Calculated properties

Formula  Symmetry  Case  Method  Remark  Result  measured
SiO2  I41/amd, no. 141  -  DFT (PBE)  -  enthalpy of formation -2.57 eV atom⁻¹  SiO2 (phase not stated): formation enthalpy -217.7 kcal/mol, or -3.147 eV/atom (298 K, crystalline)
ZrNb2  Fmmm, no. 69  -  PET-OMAD-S (machine-learned potential)  -  Hill-averaged shear modulus GH 20.26 GPa; E_VRH 57.46 GPa; Hill-averaged Poisson ratio 0.418; polycrystalline longitudinal sound velocity 4.199 km/s; transverse acoustic velocity vT in polycrystalline form 1.579 km/s; ΘD (elastic) 200.4 K  -
CoNi2Si6  I4/mmm, no. 139  -  DFT (PBEsol)  -  mean density of states in a window of roughly ±0.2 eV centred on EF 0.169 states/eV per atom  -
antifluorite Na2O  -  (111) surface plane, 12.8 Å film  DFT-LDA  -  EA 1.72 eV  -
InSb  P3m1  neutral In vacancy, 36-atom cell, In-rich  DFT (PBE)  -  defect formation energy 2.33 eV  -
Zr2CN  R-3m  B substituting for C, 14.3% B  optB88-vdW  -  mean density of states in a window of roughly ±0.4 eV centred on EF 0.257 states/eV per atom  -
ZrMoS4  Pmma  neutral S vacancy (next to 1 Mo and 2 Zr), 24-atom cell, from the pure elements  DFT-LDA  -  defect formation energy 2.53 eV  -
ε-HfH2  I4/mmm  neutral Hf vacancy, 48-atom cell  r2SCAN meta-GGA  -  average outward movement of the atoms coordinating the defect site 0.012 Å; maximum host-atom displacement Δr_max 0.060 Å  -
Ti6AlTlN2  Fm-3m  neutral Tl vacancy, 40-atom cell, from the pure elements  PET-OMat-S (machine-learned potential)  -  defect formation energy 1.77 eV  -
NiAs-type CrSb  -  (11-20) surface plane, 8.0 Å film  DFT (PBEsol)  -  mean density of states in a window of roughly ±0.4 eV centred on EF 0.634 states/eV per atom; spin polarization near the Fermi level 41.42 %; highest spin magnetic moment among all atomic sites 3.368 μ_B  -
SrGaAl  -  film, in (11-20) orientation,, about 11 Å thick, with In for the outermost Al  DFT (PBE)  -  mean density of states in a window of roughly ±0.2 eV centred on EF 0.776 states/eV per atom  -
ordered GaP0.2As0.8  R3m, no. 160  -  HSE06 hybrid DFT  -  computed E_gap 1.25 eV  GaP0.2As0.8 (alloy, F-43m): band gap 1.67 eV (polycrystal, 1e+17 carriers per cm³, 300 K, direct, electroreflectance)
In2AlAsSb2  Imm2, no. 44  (010) surface plane, 6.6 Å film  HSE06@PBE  -  computed minimum direct band gap 1.097 eV  -
ordered Mg0.5Zn0.5O  R-3m, no. 166  (10-10) surface plane, 3.5 Å film  PBEsol+D3  -  EA 3.73 eV  -
hexagonal NiS  -  (10-10) surface plane, 5.9 Å film  DFT (PBE)  doubtful: it includes the strain energy of another functional's geometry  γ_surf 0.34 J m⁻²  -
MgNiF4  Cmmm  (100) surface, 6.6 Å film  DFT (PBE)  -  EA 6.37 eV  -
La2Pd2Cd  P4/mbm, no. 127  (101) surface plane, 7.0 Å film  DFT (PBEsol)  -  γ_surf 1.17 J m⁻²  -
CoAuIn2  Cmmm, no. 65  -  DFT (PBEsol)  -  enthalpy of formation 0.05 eV atom⁻¹  -
TaAs2  C2/m  (110) surface, 6.2 Å film  PET-OMAD-S (machine-learned potential)  -  γ_surf 1.50 J m⁻²  -
WVS4  Pmmn, no. 59  atomically thin sheet, 1 layer  DFT-LDA  -  density of states at the Fermi energy 0.474 states/eV per atom  -
clausthalite (PbSe)  -  neutral selenium on the lead site (SePb), 32-atom cell, Pb-rich  DFT (PBE)  -  defect formation energy 3.77 eV  -
SrFe2As2  I4/mmm, no. 139  -  DFT (PBE)  doubtful  mean density of states in a window of roughly ±0.2 eV centred on EF 0.655 states/eV per atom  -
BiSbSe2Te  R3m, no. 160  atomically thin sheet, 2 layers  SCAN  -  ionisation energy 5.47 eV  -
NaAgH2F4  C2/m  (010) surface, 8.8 Å film  HSEsol  -  ionisation energy 7.22 eV  -